Simulation summary

1. RhSnS (P-1), Sb substituting for S, 1 in 12: r²SCAN+rVV10 ΔE_sub 1.3 eV